Calculations on a surface Ta atom (bonded to 5 N, and to Cl and W of the adsorbate; 0.4 Å below the adsorbate-free surface's top heavy atom; one of 2 alike) beside intact adsorbed WCl5 on TaN(100) (cubic, clean, distorted) (coverage 0.65 per nm²) with r2SCAN+rVV10 (remark: the thin slab distorts; the surface is metastable, as it has a lower form) yield a shortest bond length Ta-N of 2.21 Å, a longest bond length Ta-N of 2.33 Å, a bond length Ta-Cl (to the adsorbate) of 2.41 Å and a bond length Ta-W (to the adsorbate) of 2.70 Å.